DFT results

According to r²SCAN+rVV10, amorphous Si92Zr8 oxynitride with 84% N (remark: a learned potential made the glass) has a mean Born charge of N of -2.48 e, a mean Born charge of O of -2.09 e, a mean Born charge of Si of 3.30 e and a mean Born charge of Zr of 4.43 e.

According to r²SCAN+rVV10, glassy 51.1ZnO·31.9GeO₂·6.4Ga₂O₃·10.6WO₃ (remark: a learned potential made the glass) has a mean Born charge of Ga of 2.94 e, a mean Born charge of Ge of 3.37 e, a mean Born charge of O of -1.88 e, a mean Born charge of W of 4.96 e and a mean Born charge of Zn of 2.22 e.

At the r²SCAN+rVV10 level, glassy Si₀.₅La₀.₃₉Zr₀.₁₁O₁.₃₁₃N₀.₃₂₈ (remark: a learned potential made the glass) shows a mean Born charge of La of 4.08 e, a mean Born charge of N of -2.51 e, a mean Born charge of O of -2.17 e, a mean Born charge of Si of 3.20 e and a mean Born charge of Zr of 4.49 e.

According to r²SCAN+rVV10, an amorphous solid of 10.6% BaO, 42.3% Bi2O3, 47.1% SiO2 by moles (remark: a learned potential made the glass) has a mean Born charge of Ba of 2.82 e, a mean Born charge of Bi of 3.82 e, a mean Born charge of O of -2.21 e and a mean Born charge of Si of 3.39 e.

According to r²SCAN+rVV10, glassy (HfO₂)₀.₆₇(ZrO₂)₀.₂(SiO₂)₀.₁₃ (remark: a learned potential made the glass) has a mean Born charge of Hf of 4.97 e, a mean Born charge of O of -2.41 e, a mean Born charge of Si of 3.57 e and a mean Born charge of Zr of 5.06 e.

According to r²SCAN+rVV10, glassy Ge₄₀Se₂₆S₃₄ (remark: a learned potential made the glass) has a mean Born charge of Ge of 2.32 e, a mean Born charge of S of -1.67 e and a mean Born charge of Se of -1.38 e.

At the r²SCAN+rVV10 level, glassy Si₁₀As₁₅Te₇₅ (remark: a learned potential made the glass) shows a mean Born charge of As of 0.96 e, a mean Born charge of Si of 1.96 e and a mean Born charge of Te of -0.43 e.

At the r²SCAN+rVV10 level, glassy 72.2La₂O₃·13Ta₂O₅·14.8ZrO₂ (remark: a learned potential made the glass) shows a mean Born charge of La of 4.13 e, a mean Born charge of O of -2.61 e, a mean Born charge of Ta of 5.52 e and a mean Born charge of Zr of 4.94 e.

At the r²SCAN+rVV10 level, glassy 80TeO₂-15Li₂O-5TiO₂ (mol%) (remark: a learned potential made the glass) shows a mean Born charge of Li of 1.15 e, a mean Born charge of O of -2.09 e, a mean Born charge of Te of 4.08 e and a mean Born charge of Ti of 5.12 e.

According to r²SCAN+rVV10, glassy 48SiO₂-52PbO (mol%) (remark: a learned potential made the glass) has a mean Born charge of O of -2.08 e, a mean Born charge of Pb of 2.85 e and a mean Born charge of Si of 3.31 e.

At the r²SCAN+rVV10 level, glassy Si₀.₇₆Al₀.₂₄O₁.₄₁₄N₀.₃₁ (remark: a learned potential made the glass) shows a mean Born charge of Al of 2.71 e, a mean Born charge of N of -2.02 e, a mean Born charge of O of -1.72 e and a mean Born charge of Si of 3.18 e.

According to r²SCAN+rVV10, amorphous Zr53Ti47 oxide (remark: a learned potential made the glass) has a mean Born charge of O of -2.58 e, a mean Born charge of Ti of 4.96 e and a mean Born charge of Zr of 5.36 e.

At the r²SCAN+rVV10 level, glassy 57SiO₂·29HfO₂·14PbO (remark: a learned potential made the glass) shows a mean Born charge of Hf of 4.53 e, a mean Born charge of O of -1.95 e, a mean Born charge of Pb of 2.86 e and a mean Born charge of Si of 3.39 e.

At the r²SCAN+rVV10 level, glassy (HfO₂)₀.₉(ZrO₂)₀.₁ (remark: a learned potential made the glass) shows a mean Born charge of Hf of 5.02 e, a mean Born charge of O of -2.52 e and a mean Born charge of Zr of 5.21 e.

According to r²SCAN+rVV10, glassy Al₅₀N₅₀ (remark: a learned potential made the glass) has a mean Born charge of Al of 2.60 e and a mean Born charge of N of -2.60 e.

According to r²SCAN+rVV10, glassy Si₀.₅₁B₀.₂₅Zr₀.₂₄O₁.₂₇₂N₀.₄₀₂ (remark: a learned potential made the glass) has a mean Born charge of B of 2.21 e, a mean Born charge of N of -2.24 e, a mean Born charge of O of -1.95 e, a mean Born charge of Si of 3.37 e and a mean Born charge of Zr of 4.56 e.

At the r²SCAN+rVV10 level, amorphous Zn78Si22 oxide (remark: a learned potential made the glass) shows a mean Born charge of O of -1.89 e, a mean Born charge of Si of 3.15 e and a mean Born charge of Zn of 2.07 e.

At the r²SCAN+rVV10 level, glassy 12.2Sc₂O₃-22Al₂O₃-65.8SiO₂ (mol%) (remark: a learned potential made the glass) shows a mean Born charge of Al of 2.78 e, a mean Born charge of O of -1.79 e, a mean Born charge of Sc of 3.36 e and a mean Born charge of Si of 3.23 e.

According to r²SCAN+rVV10, glassy 75.8TiO₂·20.5Ta₂O₅·3.7Nb₂O₅ (remark: a learned potential made the glass) has a mean Born charge of Nb of 6.30 e, a mean Born charge of O of -2.61 e, a mean Born charge of Ta of 6.48 e and a mean Born charge of Ti of 5.28 e.

According to r²SCAN+rVV10, glassy 61.5HfO₂·35.9BaO·2.6Sc₂O₃ (remark: a learned potential made the glass) has a mean Born charge of Ba of 2.77 e, a mean Born charge of Hf of 4.61 e, a mean Born charge of O of -2.41 e and a mean Born charge of Sc of 3.51 e.

At the r²SCAN+rVV10 level, glassy 61.3Al₂O₃·38.7HfO₂ (remark: a learned potential made the glass) shows a mean Born charge of Al of 2.85 e, a mean Born charge of Hf of 4.61 e and a mean Born charge of O of -2.02 e.

At the r²SCAN+rVV10 level, glassy Ge₃₆Te₃₂Se₃₂ (remark: a learned potential made the glass) shows a mean Born charge of Ge of 2.24 e, a mean Born charge of Se of -1.65 e and a mean Born charge of Te of -0.92 e.

According to r²SCAN+rVV10, glassy (HfO₂)₀.₆₃(ZrO₂)₀.₃₇ (remark: a learned potential made the glass) has a mean Born charge of Hf of 5.05 e, a mean Born charge of O of -2.54 e and a mean Born charge of Zr of 5.16 e.

According to r²SCAN+rVV10, amorphous Ta58Bi34Ti8 oxide (remark: a learned potential made the glass) has a mean Born charge of Bi of 4.39 e, a mean Born charge of O of -2.54 e, a mean Born charge of Ta of 6.07 e and a mean Born charge of Ti of 4.95 e.

At the r²SCAN+rVV10 level, glassy 58.8Y₂O₃·9.2Al₂O₃·16.8ZrO₂·15.1HfO₂ (remark: a learned potential made the glass) shows a mean Born charge of Al of 2.74 e, a mean Born charge of Hf of 4.63 e, a mean Born charge of O of -2.40 e, a mean Born charge of Y of 3.74 e and a mean Born charge of Zr of 4.80 e.

According to r²SCAN+rVV10, glassy 42.5B₂O₃·24.2Al₂O₃·33.3SiO₂ (remark: a learned potential made the glass) has a mean Born charge of Al of 2.73 e, a mean Born charge of B of 2.22 e, a mean Born charge of O of -1.61 e and a mean Born charge of Si of 3.24 e.

According to r²SCAN+rVV10, glassy Si₅₂C₂₃N₂₅ (2.590 g/cc) (remark: a learned potential made the glass) has a mean Born charge of C of -2.58 e, a mean Born charge of N of -2.91 e and a mean Born charge of Si of 2.55 e.

At the r²SCAN+rVV10 level, glassy Ge₃₂Te₂₄Se₂₅S₁₉ (remark: a learned potential made the glass) shows a mean Born charge of Ge of 2.40 e, a mean Born charge of S of -1.68 e, a mean Born charge of Se of -1.36 e and a mean Born charge of Te of -0.45 e.

At the r²SCAN+rVV10 level, glassy 45.4HfO₂·25.9TiO₂·20.5SiO₂·8.1Al₂O₃ (remark: a learned potential made the glass) shows a mean Born charge of Al of 3.01 e, a mean Born charge of Hf of 4.93 e, a mean Born charge of O of -2.24 e, a mean Born charge of Si of 3.66 e and a mean Born charge of Ti of 4.49 e.

At the r²SCAN+rVV10 level, glassy 61.8Bi₂O₃·20Ga₂O₃·18.2PbO (remark: a learned potential made the glass) shows a mean Born charge of Bi of 3.76 e, a mean Born charge of Ga of 2.96 e, a mean Born charge of O of -2.41 e and a mean Born charge of Pb of 2.90 e.

At the r²SCAN+rVV10 level, amorphous As27Ge5Se68 (remark: a learned potential made the glass) shows a mean Born charge of As of 1.65 e, a mean Born charge of Ge of 2.42 e and a mean Born charge of Se of -0.83 e.

At the r²SCAN+rVV10 level, glassy Si₀.₈₇Mg₀.₁₃O₀.₂₆₇N₁.₀₆₉ (remark: a learned potential made the glass) shows a mean Born charge of Mg of 2.10 e, a mean Born charge of N of -2.37 e, a mean Born charge of O of -2.00 e and a mean Born charge of Si of 3.22 e.